Mg2CrRh5B2 (P4/mbm) was studied in r²SCAN, where its mean Bader basin volume (Mg) equals 5.3 Å³, its mean Bader basin volume (Cr) equals 10.5 Å³, its mean Bader basin volume (Rh) equals 18.5 Å³ and its mean Bader basin volume (B) equals 7.2 Å³.
monoclinic Mg6Se5S (C2/m) was studied in r²SCAN, where its mean Bader basin volume (Mg) equals 6.0 Å³, its mean Bader basin volume (Se) equals 34.5 Å³ and its mean Bader basin volume (S) equals 31.6 Å³.
Within r²SCAN, cubic Ra2ThTiO6 (Fm-3m) is found to have a mean Bader basin volume (Ra) of 25.7 Å³, a mean Bader basin volume (Th) of 17.0 Å³, a mean Bader basin volume (Ti) of 7.0 Å³ and a mean Bader basin volume (O) of 14.0 Å³.
monoclinic Pt2Ge5 (C2/c) was studied in r²SCAN, where its mean Bader basin volume (Pt) equals 21.3 Å³ and its mean Bader basin volume (Ge) equals 16.3 Å³.
rhombohedral K8PaO6 (R-3) was studied in r2SCAN+rVV10, where its mean Bader basin volume (K) equals 29.4 Å³, its mean Bader basin volume (Pa) equals 16.3 Å³ and its mean Bader basin volume (O) equals 18.3 Å³.
Within r2SCAN+rVV10, ZnAu2F8 (C2/m) is found to have a mean Bader basin volume (Zn) of 8.8 Å³, a mean Bader basin volume (Au) of 16.2 Å³ and a mean Bader basin volume (F) of 13.3 Å³.
monoclinic LiSeH·H2O (C2/m) was studied in r2SCAN+rVV10, where its mean Bader basin volume (Li) equals 3.7 Å³, its mean Bader basin volume (O) equals 20.7 Å³, its mean Bader basin volume (H) equals 4.0 Å³ and its mean Bader basin volume (Se) equals 38.9 Å³.
tetragonal Nb7Ru (I4/mmm) was studied in r²SCAN, where its mean Bader basin volume (Nb) equals 16.8 Å³ and its mean Bader basin volume (Ru) equals 20.9 Å³.